According to HSE06-D3(BJ)//r2SCAN+rVV10, the reaction GeH4(g) + Cl* → GeH3* + HCl(g) (exchange with a surface group; the two bonds swap partners) at a surface Si atom on Cl-terminated Si(111) (computational cell spanning 1.15 nm^2) (remark: its k-points omit Γ, so the gap may be too wide) has a slab ε_LUMO referenced to the vacuum level (after the step, any evolved gas removed) of -4.50 eV.